Crystal, Symmetry, System, Method, Electron affinity (EA) [eV]
(010)-oriented SrVO3 surface, #11, "SrVO3-terminated, with SrVO3 beneath, from the bulk band edges", r2SCAN+U, 2.58
(001)-oriented FeS6F2 surface, #2, "S-terminated, with S and S beneath, from the bulk band edges", HSE06 hybrid DFT, 3.28
C6H12Cl2GeSe2, Cmc21, "(110) surface, ending in Cl over Cl, Ge, H, CH2, 2 H, H, C, CSe and H, from the bulk band edges", r2SCAN+rVV10, 3.17
FeRuO4, P21/c, "(001) surface, ending in O over O and FeRu, from the bulk band edges", HSE06 hybrid DFT, 5.53
(101)-oriented Sr2SiO3Cl2 surface, #87, "terminated by a half layer of Cl, with Sr, OCl, Sr, Cl, O, a half layer of Cl and SrSi beneath, from the bulk band edges", HSE06 hybrid DFT, 1.74
(100)-oriented In3SbS6 surface, #11, "terminated by 2 S, with In beneath, from the bulk band edges", r2SCAN+rVV10, 3.85
(010)-oriented LaP7 surface, #14, "P-terminated, with P, P and La beneath, from the bulk band edges", HSE06 hybrid DFT, 3.75
(10-10)-oriented AgAsSeO6 surface, #149, "AgO2-terminated, with As beneath, from the bulk band edges", r2SCAN meta-GGA, 6.75
(010)-oriented BaPbSi2O6 surface, #63, "Ba-terminated, with 4 O beneath, from the bulk band edges", HSE06 hybrid DFT, 0.07
(010)-oriented double perovskite Sr2YbSbO6 surface, -, "O-terminated, with O and SrO beneath, from the bulk band edges", r2SCAN meta-GGA, 5.05
(10-10)-oriented NiSc7Br12 surface, #148, "Br-terminated, with Br, Br, Sc, Br, Sc, Br, ScBr and NiSc beneath, from the bulk band edges", r2SCAN+rVV10, 3.70
(110)-oriented LaP2 surface, #9, "terminated by a half layer of P, with P and LaP beneath, from the bulk band edges", r2SCAN meta-GGA, 3.63